monoclinic HfO2, (Nb_Hf + V_O) complex, 4-coordinate O site, mean O–Hf bond length 2.20 Å, spin-only moments 2 μB (charge -1) and 1 μB (charge -2)
functional: r2SCAN meta-GGA
remark: from an extrapolated curve; such barriers missed their lab check, and real ones can be far lower
Marcus capture barrier (electron capture at charge -1): 0.14 eV

SiF2/C54-TiSi2(111) (Si-terminated)
functional: detailed balance with unit sticking on optB88-vdW//rev-vdW-DF2
remark: the same calculation in rev-vdW-DF2 missed its lab check on binding energies
log10 of the desorption rate constant in s⁻¹ (200 °C): 0.3
log10 of the desorption rate constant in s⁻¹ (300 °C): 3.1
log10 of the desorption rate constant in s⁻¹ (400 °C): 5.0

the gas-phase dissociative ionization e⁻ + SiCl2(C2H4) → SiCl2 + C2H4⁺ + 2 e⁻
functional: CCSD(T)//ωB97X-D3(BJ)
remark: not checked against measurements
thermochemical threshold energy at 0 K: 11.39 eV

Mg in place of one Ti atom in the top plane of the Ti(0001) surface
functional: r2SCAN+rVV10 on rescaled rev-vdW-DF2 geometries
remark: the same calculation in rev-vdW-DF2 missed its lab check on pure metals; magnetic, but relaxed without spin; run without spin, though it may be magnetic; reference state: magnetic, but relaxed without spin
segregation energy (from the like site 4.5 Å deep, negative if this site is favored): -0.95 eV